DFT results

We ran DFT-r2SCAN on Sr3Mg7Sn4 (space group C2/m) and found that its nearest neighbours (Mg–Sn) is 2.90 Å and its nearest neighbours (Sr–Sn) is 3.44 Å. We ran DFT-r2SCAN on PuPdGa (space group P63/mmc) and found that its nearest neighbours (Pd–Ga) is 2.62 Å and its nearest neighbours (Pu–Pd) is 3.12 Å. When Ra2BiTaO6 (space group C2/m) is calculated with DFT-r2SCAN, the nearest neighbours (Ta–O) is 2.00 Å, the nearest neighbours (Bi–O) is 2.35 Å and the nearest neighbours (Ra–O) is 2.93 Å. When Ti8Rh3Pd (space group P4/mmm) is calculated with DFT-r2SCAN, the nearest neighbours (Ti–Rh) is 2.68 Å and the nearest neighbours (Ti–Pd) is 2.73 Å. When CrRh6Ga5 (space group Cmmm) is calculated with DFT-r2SCAN, the nearest neighbours (Rh–Ga) is 2.57 Å and the nearest neighbours (Cr–Rh) is 2.63 Å. When Ba2BiScO6 (space group Fm-3m) is calculated with DFT-r2SCAN, the nearest neighbours (Bi–O) is 2.09 Å, the nearest neighbours (Sc–O) is 2.10 Å and the nearest neighbours (Ba–O) is 2.96 Å. When C16H24B2P2 (space group P-1) is calculated with r²SCAN+rVV10, the nearest neighbours (C–H) is 1.08 Å, the nearest neighbours (H–B) is 1.21 Å, the nearest neighbours (C–C) is 1.39 Å and the nearest neighbours (C–P) is 1.80 Å. When SmRhH6 (space group R-3m) is calculated with DFT-r2SCAN, the nearest neighbours (Rh–H) is 1.63 Å and the nearest neighbours (Sm–H) is 2.48 Å. When La3Ni2Zn2Si4 (space group Immm) is calculated with DFT-r2SCAN, the nearest neighbours (Ni–Si) is 2.36 Å, the nearest neighbours (Si–Si) is 2.38 Å, the nearest neighbours (Zn–Si) is 2.42 Å, the nearest neighbours (La–Ni) is 3.08 Å and the nearest neighbours (La–Si) is 3.22 Å. We ran DFT-r2SCAN on CoAsP (space group P21) and found that its nearest neighbours (Co–P) is 2.18 Å, its nearest neighbours (Co–As) is 2.31 Å and its nearest neighbours (As–P) is 2.35 Å. We ran DFT-r2SCAN on LiPb2OsO6 (space group I4/m) and found that its nearest neighbours (Os–O) is 1.87 Å, its nearest neighbours (Li–O) is 2.10 Å and its nearest neighbours (Pb–O) is 2.55 Å. When Ca4Au2N (space group I4/mmm) is calculated with DFT-r2SCAN, the nearest neighbours (Ca–N) is 2.37 Å and the nearest neighbours (Ca–Au) is 3.01 Å. We ran DFT-r2SCAN on Y4Al4O11 (space group Pm) and found that its nearest neighbours (Al–O) is 1.88 Å and its nearest neighbours (Y–O) is 2.26 Å. We ran DFT-r2SCAN on V6RhAs (space group Pm-3) and found that its nearest neighbours (V–V) is 2.37 Å, its nearest neighbours (V–As) is 2.65 Å and its nearest neighbours (V–Rh) is 2.65 Å. When MnPdRuO6 (space group C2/c) is calculated with r²SCAN+U, the nearest neighbours (Ru–O) is 1.91 Å, the nearest neighbours (Mn–O) is 1.95 Å and the nearest neighbours (Pd–O) is 1.97 Å. We ran r²SCAN+U on RbCr(C2O4)2·2H2O (space group C2/m) and found that its nearest neighbours (H–O) is 0.99 Å, its nearest neighbours (C–O) is 1.22 Å, its nearest neighbours (Cr–O) is 1.97 Å and its nearest neighbours (Rb–O) is 3.00 Å.